{"compound": "monoclinic HfO2", "space_group": "P21/c, #14", "system": "niobium–calcium defect pair (Nb(Hf)–Ca(Hf)), charge -2, spin 1/2, about C1 symmetry, nucleus: Hf with 7 O at 2.04 to 2.24 Å, 3.59 Å from the atom with the most spin", "method": "hybrid DFT (HSE06)", "remark": "hardly checked against measurements for such a metal; the isotropic part lacks core polarization", "¹⁷⁷Hf principal hyperfine coupling constant (smallest in magnitude) [MHz]": 4.79, "intermediate-magnitude principal value of the ¹⁷⁷Hf hyperfine tensor [MHz]": 5.16, "¹⁷⁷Hf principal hyperfine coupling constant (largest in magnitude) [MHz]": 5.72}
{"compound": "ordered Hf0.5Zr0.5O2", "space_group": "Pc, #7", "system": "substitutional rhodium impurity at the hafnium site (Rh(Hf)), polar orthorhombic phase, Hf and Zr in alternate (001) planes, charge +1, spin 1, about C1 symmetry, nucleus: Hf with 7 O at 2.02 to 2.40 Å, 3.43 Å from the atom with the most spin", "method": "hybrid DFT (HSE06)", "remark": "hardly checked against measurements for such a metal; the isotropic part lacks core polarization", "¹⁷⁷Hf principal hyperfine coupling constant (smallest in magnitude) [MHz]": 2.62, "intermediate-magnitude principal value of the ¹⁷⁷Hf hyperfine tensor [MHz]": 2.85, "¹⁷⁷Hf principal hyperfine coupling constant (largest in magnitude) [MHz]": 4.39}